First-principles data

crystal, space group, method, remark, longitudinal sound velocity vl (polycrystalline) [km s⁻¹], polycrystalline transverse sound velocity [km s⁻¹], ΘD (elastic) [K], observed
Sr2Ru4Si2AsP, "Amm2, #38", HSE06, -, 5.222, 3.313, 412.7, -
SrPdIn, "C2/m, #12", PBEsol, -, 3.320, 1.605, 184.0, -
NaLaOsH6, "F-43m, #216", PET-MAD-S 1.6 (machine-learned potential), -, 4.218, 2.418, 362.4, -
MoNiAl2, "Fm-3m, #225", MACE-MPA-0 (machine-learned potential), -, 6.157, 3.022, 427.0, -
HfPtCuZn, "F-43m, #216", PET-OMAD-S (machine-learned potential), -, 3.702, 1.194, 163.4, -
Al6P5As, "C222, #21", PBEsol, -, 7.441, 4.138, 498.0, -
Sc6Ga2O, "Fm-3m, #225", r²SCAN, -, 5.833, 3.203, 400.9, -
SiGe3C4, P-43m, r²SCAN, -, 8.946, 5.652, 820.0, -
AlN (aluminum nitride), "Fm-3m, #225", r²SCAN, -, 12.07, 7.670, 1245, "AlN (P63mc): longitudinal speed of sound = 10.73 km/s (ceramic, sample density 3.254 g/cm3), transverse speed of sound = 6.27 km/s (typical polycrystalline ceramic, density 3.23 g/cm3); AlN (hexagonal, P63mc): Debye temperature = 903 K (from elastic constants, from single-crystal elastic constants)"
Mg2SnPbS2Se2, "Cm, #8", PBEsol, -, 4.154, 2.189, 258.1, -
ScHfRuNi, F-43m, MACE-MPA-0 (machine-learned potential), -, 4.851, 2.429, 319.5, -
Ba2FeInO6, Fm-3m, MACE-MPA-0 (machine-learned potential), not the ground state, 5.400, 2.972, 408.1, -
SrLaAuGa, "F-43m, #216", PET-OMat-S (machine-learned potential), -, 3.152, 1.588, 174.8, -
Sr2YLuAg2Se6, "Cm, #8", PBEsol, -, 3.835, 2.080, 236.8, -
LiFeCl6, "P-1, #2", r²SCAN, -, 3.594, 1.977, 236.3, -
NbTa2Mo3, "Amm2, #38", PBEsol, -, 5.304, 2.615, 344.4, -